Calculated properties

compound & symmetry & case & theory & electronic density of states near the Fermi level (within about 0.4 eV) [states/eV per atom] \\
\hline
Ru7Rh2Pt5 & P3m1 & Au_Pt center (site 2 of 5), doped with 6.67% gold & DFT (PBEsol) & 1.155 \\